Computed values

PBEsol predicts that orthorhombic GaO$_{4}$V (Cmmm, orthorhombic) (under an applied pressure of 15 GPa) has a lattice constant a of 6.173 Å, a lattice constant b of 6.364 Å, a lattice constant c of 2.820 Å, a density of 5.535 g/cm³ and a mean distance to the nearest neighbour of 1.844 Å.
r2SCAN gives MoCo (Pm-3m) (remark: not the ground state; doubtful) a bulk modulus of 236 GPa.